DFT results

Within DFT-LDA, calcium substituting for sodium (Ca_Na) (12-fold site) in Ge3Na2P3 (space group P-1, #2) (sublattice concentration 1/8) (remark: doubtful: it includes the strain energy of another functional's geometry) is found to have a substitutional energy of -0.58 eV.
Cl substituting for Se in BaLaCuS2Se (space group Cmcm) (1 in 6) was studied in r2SCAN+D3(BJ)-ATM, where its substitutional energy equals 0.34 eV.
Within HSE, phosphorus substituting for oxygen (P_O) in CaFO (space group C2/m, #12) (sublattice concentration 1/8) is found to have a substitutional energy of 3.41 eV.
Within GGA-PBEsol, cadmium substituting for silver (Cd_Ag) in AgAl2Sc2 (space group P4/mbm, #127) (sublattice concentration 1/6) is found to have a substitutional energy of 0.04 eV.
Within r²SCAN, tungsten substituting for germanium (W_Ge) in chalcopyrite As2CdGe (sublattice concentration 1/8) is found to have a substitutional energy of 1.90 eV.
Within HSE, phosphorus substituting for selenium (P_Se) (site 4 of 4) in Pt4SSe4Te3 (space group P1, #1) (sublattice concentration 1/8) (remark: doubtful: it includes the strain energy of another functional's geometry) is found to have a substitutional energy of 0.34 eV.
Gallium substituting for nickel (Ga_Ni) in L12 FeNi3 (sublattice concentration 1/24) was studied in GGA-PBEsol, where its substitutional energy equals -0.35 eV.
Copper substituting for cadmium (Cu_Cd) in As2Cd (space group I4122, #98) (sublattice concentration 1/8) was studied in HSE (remark: doubtful: it includes the strain energy of another functional's geometry), where its substitutional energy equals 1.30 eV.
Within PBEsol+D3, Ca substituting for Hg in HgTe (space group P3221) (1 in 12) (remark: doubtful: it includes the strain energy of another functional's geometry) is found to have a substitutional energy of -2.87 eV.
Within WC, zinc substituting for gallium (Zn_Ga) (site 1 of 3) in Ca3Ga5 (space group P21/m, #11) (sublattice concentration 1/20) (remark: doubtful: it includes the strain energy of another functional's geometry) is found to have a substitutional energy of 0.63 eV.
Tin substituting for aluminum (Sn_Al) in Al12W (space group Im-3, #204) (sublattice concentration 1/24) was studied in GGA-PBEsol (remark: doubtful), where its substitutional energy equals 0.41 eV.
Within SCAN+rVV10, Pb substituting for In in Hf4In2BN (space group P-3m1) (1 in 8) (remark: doubtful: it includes the strain energy of another functional's geometry) is found to have a substitutional energy of 0.09 eV.
Within MACE-MPA-0 (machine-learned potential), V substituting for Ti in TiCuAl5 (space group R3m) (1 in 4) is found to have a substitutional energy of 0.15 eV.
P substituting for Se (site 2 of 2) in Ti3S4Se2 (space group P3m1) (1 in 8) was studied in SG4 (remark: doubtful: it includes the strain energy of another functional's geometry), where its substitutional energy equals 1.61 eV.
Antimony substituting for arsenic (Sb_As) (next to 4 Ga) in As8Ga5In3 (space group Fmm2, #42) (sublattice concentration 1/16) was studied in r2SCAN+D3(BJ)-ATM+SOC (remark: doubtful: it includes the strain energy of another functional's geometry), where its substitutional energy equals 0.55 eV.
Iridium substituting for platinum (Ir_Pt) in Ca2PtSi (space group R3m, #160) (sublattice concentration 1/7) was studied in DFT-LDA (remark: doubtful: it includes the strain energy of another functional's geometry), where its substitutional energy equals 0.74 eV.